DFT results

tetragonal PtIr (space group #141), (001) surface, 15.5 Å slab by HSE06 hybrid DFT → workfunction 5.78 eV